Computed values

gallium(III) phosphide, ruthenium on the gallium site (RuGa), charge -1, spin 1, about C3v symmetry, nucleus: Ru with 4 P at 2.27 to 2.32 Å, part of the defect and with the most spin; DFT-HSE06 (remark: transition-metal guests' couplings missed their lab check; the ground state is unsure; the orbital term is left out, and may be large); ¹⁰¹Ru A-tensor principal component (smallest in magnitude): 18.7 MHz; ¹⁰¹Ru A-tensor eigenvalue with the second-largest absolute value: 18.7 MHz; principal ¹⁰¹Ru hyperfine coupling constant (largest in magnitude): 72.2 MHz; core-polarization contribution to the ¹⁰¹Ru Fermi-contact hyperfine term: 12.1 MHz